Crystal, Symmetry, Method, Result, experimental value
Fe2Co3Si, Cmmm, r²SCAN, G 118 GPa; Young's modulus of elasticity 298 GPa, -
Ag3PO4, "P-3m1, trigonal", r²SCAN, E_form -1.22 eV per atom, Ag3PO4 (P-43n): formation enthalpy = -988.31 kJ/mol